| Compound | Symmetry | System | Theory | Remark | Result |
|---|---|---|---|---|---|
| monoclinic LiNi4O8 | C2/m, No. 12 | - | r²SCAN+U | - | formation energy -1.0 eV/atom |
| Ag2Al2Te3S | C2 | - | r²SCAN+rVV10 | - | bulk modulus 52 GPa |
| tetragonal Sr10Au5Bi2Sb3 | I4/mmm, No. 139 | - | r²SCAN+rVV10 | - | density 7.21 g/cm³; energy above competing phases 23 meV/atom; cohesive energy 3.60 eV/atom |
| InNb2O6 | P42/mnm | - | r2SCAN | the magnetic order is undecided | net magnetic moment 0.1 μB/atom |
| zircon-type YbVO4 | - | - | Boltzmann equation in r²SCAN | - | share of the lattice thermal conductivity that is tunnelling between modes at 300 K by the Boltzmann equation in r2SCAN 7.00 %; mean width of the phonons, as a share of their frequency, at 300 K by the Boltzmann equation in r2SCAN 3.00 % |
| monoclinic ordered Sn0.5Ge0.5Te | Cm, No. 8 | - | r²SCANh | - | net magnetic moment 0.0 μB/atom |
| monoclinic Sc5HfTi2N8 | P2/m, No. 10 | - | r2SCAN | - | formation energy -2.1 eV/atom |
| cubic MgCo (111) surface | Fd-3m, No. 227 | - | r2SCAN | - | work function 3.4 eV |
| tetragonal ZnSiS3 | P42/mnm, No. 136 | - | r2SCAN | - | volume 22 Å³/atom |
| cubic Y3InO | Pm-3m, No. 221 | - | r2SCAN | - | formation energy -1.6 eV/atom |
| MgGa2O4 | P4122 | - | r2SCAN | - | calculated band gap 3.7 eV |
| orthorhombic LuYPd4Ag4 | Amm2, No. 38 | - | r2SCAN | - | shear modulus 51 GPa; Young's modulus 133 GPa |
| tetragonal VCrPdAu | I-4m2, No. 119 | - | r2SCAN | - | formation energy -0.2 eV/atom |
| ZnMoO4 | C2/m | - | r2SCAN | - | bulk modulus 135 GPa |
| cubic BSb | - | carriers: both | full matrix elements in PBEsol, on HSE06's bands | - | electron mobility from full matrix elements 450 cm²/(V s); hole mobility from full matrix elements 2400 cm²/(V s) |
| orthorhombic NbMoSi | Fmmm, No. 69 | spin-orbit: if heavy | isotropic Eliashberg theory in r²SCAN | - | superconducting temperature by isotropic Eliashberg theory in r2SCAN, with any correction for spin-orbit coupling 6.7 K |
| orthorhombic RbNaMgBr3Cl | Pmc21, No. 26 | - | r2SCAN | - | bulk modulus 23 GPa |
| alpha-AgGaO2 | - | carriers: electrons | PBEsol, with HSE06's band energies | - | acoustic phonons' share of the electrons' resistance, to the nearest 5% 5 %; electrons' density-of-states mass on HSE06's bands 0.38 mₑ |
| orthorhombic Ta3Ir2Si3 | Cmcm, No. 63 | - | a learned potential, at 300 K with vibrations, on a structure that the potential relaxed and DFT didn't | - | volume at 300 K with vibrations by a learned potential 14.99 Å³ per atom |
| orthorhombic PdPtBe4 | Pmn21, No. 31 | spin-orbit: if heavy | Ziman's formula (on r²SCAN's electron-phonon coupling, with PBEsol's spin-orbit correction) | - | rise of the phonon-limited resistivity with temperature at 300 K 0.412 % per K |
| cubic LiNiBeSi | F-43m, No. 216 | - | r²SCAN+rVV10 | - | bulk modulus 139 GPa |
| tetragonal Hf2Co2SnSb | P-4m2, No. 115 | - | r²SCAN, Reuss's bound at 300 K | - | Reuss bulk modulus at 300 K by r2SCAN 135.8 GPa |
| orthorhombic PtSnO4 | Pmn21, No. 31 | - | r2SCAN | - | lattice thermal conductivity along a at 300 K by the Boltzmann equation in r2SCAN 51.68 W/(m K); lattice thermal conductivity along b at 300 K by the Boltzmann equation in r2SCAN 24.43 W/(m K); lattice thermal conductivity along c at 300 K by the Boltzmann equation in r2SCAN 27.11 W/(m K); free path beyond which half of the heat is carried at 300 K by the Boltzmann equation in r2SCAN 82.5 nm; mean lattice thermal conductivity with one isotope of each element at 300 K by the Boltzmann equation in r2SCAN 35.34 W/(m K); share of the heat-carrying phonons' scattering that is by four-phonon collisions at 300 K by the Boltzmann equation in r2SCAN 4.0 % |
| orthorhombic ordered Cd0.5Zn0.5O | Pmc21, No. 26 | - | r2SCAN | - | volume 14 Å³/atom |